{"formula": "Te2Se", "sg": "Cmcm", "xc": "DFT-LDA", "calculated VBM–CBM gap [eV]": 0.00}
{"formula": "AlB₃P₂As₂", "sg": "P3m1", "xc": "revTPSS", "remark": "doubtful: it includes the strain energy of another functional's geometry", "formation energy from the elements [eV per atom]": -0.04}
{"formula": "Pb₃SnS₄", "sg": "Amm2", "xc": "DFT (PBEsol)", "remark": "doubtful", "mean clamped-ion dielectric constant": 17.09, "direction-averaged n(0)": 4.134}
{"formula": "CsK₄H₅", "sg": "C2/m", "case": "-1.5% biaxial strain in the (001) plane", "xc": "GW (G₀W₀@PBEsol)", "calculated VBM–CBM gap [eV]": 4.97}
{"formula": "CsKSn₂O₃", "sg": "C2", "xc": "DFT (PBEsol)", "vt (polycrystal) [km s⁻¹]": 1.662, "Debye temperature ΘD from the average sound velocity [K]": 192.3}
{"formula": "Ti4Bi2Sb5As", "sg": "Amm2", "case": "-1.2% biaxial strain in the (010) plane", "xc": "DFT-LDA", "density of states within about 0.4 eV of the Fermi energy [states/eV per atom]": 0.466, "strain energy [meV/atom]": 3.844, "average in-plane stress (σxx + σyy)/2 (tensile > 0) [GPa]": -2.546}
{"formula": "Ir₄P₄Te₃S", "sg": "R3", "case": "-1.5% biaxial strain in the (0001) plane", "xc": "HSE06 hybrid DFT", "V/N [Å3/atom]": 17.2}
{"formula": "MgZnSi₂O₆", "sg": "I222", "xc": "TASK", "hole conductivity effective mass (directional harmonic mean) [m₀]": 2.434}
{"formula": "lithium indium disulfide", "sg": "P-4m2", "xc": "DFT (PBEsol)", "elastic constant C13 [GPa]": 32.84, "elastic constant C33 [GPa]": 48.61, "elastic constant C44 [GPa]": 20.96, "Poisson's ratio from the Hill-averaged bulk and shear moduli": 0.324, "isotropic aggregate VP [km s⁻¹]": 4.327, "vt (polycrystal) [km s⁻¹]": 2.207}
{"formula": "Ce2Fe3CoP4", "sg": "C222", "xc": "DFT (PBEsol)", "remark": "doubtful", "density of states within about 0.4 eV of the Fermi energy [states/eV per atom]": 1.744}
{"formula": "LiTaIrAl", "sg": "F-43m", "case": "+4.5% biaxial strain in the (001) plane, other dimensions held", "xc": "r2SCANh", "calculated VBM–CBM gap [eV]": 1.05}
{"formula": "Hf₂CrMn₃", "sg": "R-3m", "case": "-0.75% uniaxial strain along [1-100]", "xc": "r2SCAN meta-GGA", "remark": "doubtful", "calculated VBM–CBM gap [eV]": 0.00}
{"formula": "Ru2PtNi", "sg": "Pmmm", "xc": "DFT-LDA", "remark": "doubtful: it includes the strain energy of another functional's geometry", "formation energy from the elements [eV per atom]": 0.12}
{"formula": "LaBiScAlO₆", "sg": "R3", "xc": "DFT (PBEsol)", "remark": "without LO-TO splitting", "highest phonon wavenumber at q = 0 (without LO–TO splitting) [cm-1]": 705}
{"formula": "Na₂CaSiSe₄", "sg": "I-42m", "xc": "r2SCAN meta-GGA", "hole conductivity effective mass (directional harmonic mean) [m₀]": 0.742}
{"formula": "Sc2Co2MnRuGe4", "sg": "C222", "xc": "r2SCAN meta-GGA", "remark": "not the ground state", "V/N [Å3/atom]": 15.7}
{"formula": "CuSi₂P₃", "sg": "Imm2", "xc": "PET-OMAD-S (machine-learned potential)", "formation energy from the elements [eV per atom]": -0.24}
{"formula": "Mg2AsP3", "sg": "C2", "xc": "DFT (PBEsol)", "formation energy from the elements [eV per atom]": -0.35}
{"formula": "InGaAl₃Sb₅", "sg": "R3m", "xc": "r2SCAN meta-GGA", "formation energy from the elements [eV per atom]": -0.24}
{"formula": "V₃Ni₂", "sg": "I4/mmm", "xc": "r2SCAN+rVV10", "V/N [Å3/atom]": 11.8}
{"formula": "KBa₂PO", "sg": "P4/mmm", "xc": "DFT (PBEsol)", "bulk modulus [GPa]": 45}
{"formula": "Pd₂AuZn₃", "sg": "P4/mmm", "case": "at 5 GPa", "xc": "HSE06 hybrid DFT", "wavenumber of the lowest-lying optical phonon at the Brillouin zone centre (negative if imaginary) [cm-1]": 66.20}
{"formula": "Cs₂WO₂S₂", "sg": "C2/c", "case": "-2.25% biaxial strain in the (001) plane", "xc": "PET-OMat-S (machine-learned potential)", "V/N [Å3/atom]": 31.2}
{"formula": "Hf₂VMo₂", "sg": "R-3m", "xc": "HSE06 hybrid DFT", "V/N [Å3/atom]": 17.4}
{"formula": "NaBaBi", "sg": "F-43m", "xc": "PBEsol+D3(BJ)", "remark": "doubtful; without LO-TO splitting", "highest phonon wavenumber at q = 0 (without LO–TO splitting) [cm-1]": 136}
{"formula": "Mg₆ZnGa", "sg": "I4/mmm", "xc": "HSEsol", "calculated VBM–CBM gap [eV]": 0.00}
{"formula": "Al₆P₃AsSb₂", "sg": "P3m1", "case": "+1% uniaxial strain along [0001], other dimensions held", "xc": "r2SCAN meta-GGA", "strain energy [meV/atom]": 1.164, "uniaxial stress (tension positive) [GPa]": 1.566}
{"formula": "La3Ni2Au", "sg": "P4/mmm", "xc": "HISS", "calculated VBM–CBM gap [eV]": 0.00}
{"formula": "Pt₂Cu₃Ag₃", "sg": "Fmmm", "xc": "PET-OMAD-S (machine-learned potential)", "formation energy from the elements [eV per atom]": 0.01}
{"formula": "La₄Se₃S", "sg": "Pm-3m", "xc": "r2SCAN meta-GGA", "formation energy from the elements [eV per atom]": -2.30}
{"formula": "CaCoMnGe₂", "sg": "I-4m2", "xc": "LAK", "remark": "doubtful: the run may have ended in a false, metastable or unconverged electronic or spin state", "maximum spin magnetic moment on a single atom [Bohr magnetons]": 3.606}
{"formula": "Ni9InSb2", "sg": "P-3m1", "xc": "r2SCAN meta-GGA", "V/N [Å3/atom]": 12.5}